Q: What does r2SCAN+rVV10 give for the ligand transfer F* + SiCl4 → Cl* + SiFCl3, which hands Cl to a top Zn atom (originally bonded to 4 F and 1 O) on (10-10) surface of fluorinated wurtzite-type ZnO, 11.9 F atoms/nm² (1.34 nm² supercell) (remark: the surface is metastable, as it has a lower form)?
A: The Bader atomic charge of the reacting zinc atom in the transition-state structure is 1.42 e, the Bader atomic charge of the reacting fluorine atom in the transition-state structure is -0.87 e, the Bader atomic charge of the reacting silicon atom in the transition-state structure is 3.04 e and the Bader atomic charge of the reacting chlorine atom in the transition-state structure is -0.64 e.

Task: estimate the HSE result for a pair made of substitutional zinc and substitutional zinc in Si (charge 0, spin 1, about D3d symmetry, nucleus: Si with 4 Si at 2.36 Å, 4.42 Å from the atom with the most spin, mean of 6 alike) (remark: the ground state is unsure; probably depends on the cell's size; the isotropic part lacks core polarization).
Answer: ²⁹Si HFC A_xx (principal value of smallest magnitude) 0.38 MHz, ²⁹Si A-tensor principal component of second-largest magnitude 1.03 MHz and ²⁹Si principal hyperfine coupling constant of largest magnitude 1.05 MHz

Q: What does transition-state theory on rev-vdW-DF2//r2SCAN+rVV10 give for bis(cyclopentadienyl)ruthenium adsorbed on clean Ru(0001) (surface cell area 1.01 nm²) (remark: this method missed its lab check on desorption; crowded by its periodic images; the adsorbed molecule has a nearly broken bond)?
A: The Arrhenius E_a for molecular desorption at 250 °C is 2.34 eV, the log10 of the rate constant for non-dissociative desorption in s⁻¹ at 150 °C is -11.3, the log10 of the rate constant for non-dissociative desorption in s⁻¹ at 250 °C is -5.9, the log10 of the rate constant for non-dissociative desorption in s⁻¹ at 350 °C is -2.3 and the log10 of the rate constant for non-dissociative desorption in s⁻¹ at 450 °C is 0.3.

Task: estimate the r2SCAN on r2SCAN+rVV10 geometries result for one He atom in amorphous SiBCN with 8% H (modelled as Si28B24N54C8H10) (at one cell's lowest site, centred 3.25 Å from the nearest atom of the undisturbed glass, closest contact He to N 3.25 Å) (remark: not checked against measurements; the glass is a bond-switching model).
Answer: solution energy (relative to the free gas, negative if bound) 0.00 eV

Task: estimate the r²SCAN result for an O atom (bonded to 2 In and 1 Zn; to 2 In and 2 Zn without the defect; 1.49 Å from the defect) at interstitial H (charge -1; as a hydroxyl; nearest metals Zn at 2.2 Å, Zn at 2.3 Å, Zn at 2.4 Å, Zn at 2.6 Å and In at 2.8 Å) in In-Zn-O in the amorphous phase (In:Zn at. ratio 1:3) (remark: not checked against measurements; a learned potential made the glass; it may ionize in a larger cell; metals trap two of the electrons, and in HSE06 such forms are almost never as stable as charge +1; without the cell's charged background, about 0.2 eV higher per unit of positive charge; with the core hole its sign may differ).
Answer: initial-state ΔBE(O 1s) vs. the O mean in the defect-free film -0.13 eV and initial-state O 1s core-level binding energy shift relative to the same atom in the defect-free structure -0.18 eV

Task: estimate the rev-vdW-DF2 on r2SCAN+rVV10 geometries result for one triplet O2 molecule in borophosphosilicate glass with three B and two P to 14 Si (modelled as Si28B6P4O75) (at one cell's bottleneck, in a ring of 9 Si, 2 B and 11 O atoms, centred 2.05 Å from the nearest atom of the undisturbed glass, closest contact O to B 2.48 Å) (remark: not checked against measurements; the glass is a bond-switching model; the search can miss sites where the gas takes an electron or reacts).
Answer: activation energy for permeation, from the gas phase to the top of the easiest path through the glass 0.94 eV and diffusion activation energy E_D (maximum along the most favourable pathway through the glass, measured from the most stable site) 1.16 eV

Q: What does DD-r2SCAN give for interstitial Mo in alpha-Al2O3 (space group R-3c) (in its lowest form at each charge) (remark: the supercell may bias an open shell's anisotropy; not checked against measurements)?
A: The biaxial strain coefficient of the formation energy ((001) plane, tensile strain positive) in charge state +1, Fermi energy at the valence-band maximum is -346 meV/%, the strain sensitivity of the defect formation energy under [100] uniaxial tensile stress, signed minimum over orientations (q = +1, Fermi level at VBM) is -135 meV/% and the formation energy change per unit tensile strain under [100] uniaxial stress, highest value over orientations, q = +1, E_F at the valence band maximum is -112 meV/%.

Q: What does HSE give for a vacancy of Hf next to a vacancy of O in monoclinic HfO2 (space group P21/c) (charge -1, spin 1/2, on the O site with 3 Hf at a mean 2.08 Å, about C1 symmetry, nucleus: Hf with 7 O at 2.04 to 2.26 Å, 4.6 Å from the atom with the most spin) (remark: this charge is never the stable one; the isotropic part lacks core polarization)?
A: The A_iso(¹⁷⁷Hf) is 2.47 MHz and the axial part (A∥ − A_iso)/2 of the ¹⁷⁷Hf hyperfine tensor is 0.71 MHz.

Q: What does harmonic transition-state theory on rev-vdW-DF2 give for the decomposition of surface-bound CH2CH to surface-bound CH2C and hydrogen adatom on Co(0001) (remark: this method missed its lab check on barriers)?
A: The log10 of the forward rate constant in s⁻¹ at 200 °C is 11.5, the log10 of the forward rate constant in s⁻¹ at 300 °C is 11.8, the log10 of the forward rate constant in s⁻¹ at 400 °C is 12.0 and the log10 of the backward rate constant in site⁻¹ s⁻¹ at 300 °C and unit coverages is 8.5.

Q: What does ωB97M-V//ωB97X-D3(BJ) give for the removal of one iodine atom from an isolated RhI2 molecule to leave RhI (remark: not checked against measurements; a ground state's spin is unsure)?
A: The bond cleavage energy at 0 K is 1.75 eV.

Q: What does PBE0-D3(BJ) give for the gas-phase reaction HfCl3(OPh) → HfCl3 + OPh?
A: The reactant Hf-O distance to the leaving group is 1.876 angstrom, the total Mayer-Wiberg bond order to the leaving ligand is 1.08, the relaxed force constant of the bond that breaks is 464 N/m, the atoms-in-molecules (AIM) charge on the leaving ligand in the reactant is -0.59 e and the vertical electronic dissociation energy (unrelaxed fragments) is 485 kJ/mol.

Task: estimate the r²SCAN result for an O atom (of a hydroxyl; neighbours Ga at 2.05 Å (which has 5 O), In at 2.28 Å (5 O), In at 2.34 Å (6 O); H at 0.991 Å; 0.99 Å from the defect) at interstitial H (charge +1; as a hydroxyl; nearest metals Ga at 2.4 Å, Zn at 2.6 Å, In at 2.6 Å, Ga at 2.7 Å and Zn at 2.9 Å) in amorphous mixed oxide of indium, gallium and zinc in the atomic proportions 1:3:2 (remark: such values missed their lab check; a learned potential made the glass).
Answer: C_Q(¹⁷O) 4.99 MHz and asymmetry parameter η of the electric field gradient tensor 0.71